{"formula": "Lu2Mo4O15", "sg": "P2_1/c", "case": "gap: G0W0", "xc": "the Bethe-Salpeter equation (on r2SCAN's bands)", "BSE-calculated electron–hole binding energy of the lowest-lying spin-singlet exciton [eV]": 1.707, "first bright exciton energy above S_1 [meV]": 663, "splitting between the lowest singlet and the first non-dark singlet [meV]": 0.000, "exciton singlet–triplet splitting [meV]": 368.0}